Computed values

At the DFT (PBE) level, vanadium incorporated on the Zr sublattice in t-ZrO2 (1-in-8 replacement) shows a substitution energy of 3.92 eV.

At the DFT-LDA level, O incorporated on the C sublattice in NaCl-type HfC (1-in-16 replacement) (remark: doubtful: it includes the strain energy of another functional's geometry) shows a substitution energy of -4.98 eV.

At the DFT-LDA level, Ni incorporated on the Zn sublattice in ZnCdMgO3 (space group Cm, no. 8) (1-in-6 replacement) (remark: doubtful: it includes the strain energy of another functional's geometry) shows a substitution energy of 2.54 eV.

According to MACE-MPA-0 (machine-learned potential), Sc incorporated on the Hf sublattice in HfSrSb4 (space group Aem2, no. 39) (1-in-4 replacement) has a substitution energy of -0.86 eV.

At the DFT (PBEsol) level, O incorporated on the N sublattice in MoWN2 (space group P63/mmc, no. 194) (1-in-16 replacement) shows a substitution energy of 0.02 eV.

According to DFT (PBE), Lu incorporated on the Y sublattice in MgCu2-type Fe2Y (1-in-8 replacement) has a substitution energy of -0.29 eV.

At the DFT (r2SCAN) level, Te incorporated on the Sb sublattice in AlGaSbAs (space group R3m, no. 160) (1-in-7 replacement) shows a substitution energy of 0.55 eV.

According to PET-OMAD-S (machine-learned potential), N incorporated on the C sublattice (site 1 of 4) in SnSi3C4 (space group P3m1, no. 156) ((0001) biaxial strain ε∥ = -1.5% (ordered-cell indexing), 1 of 16 sublattice sites) has a substitution energy of -1.25 eV.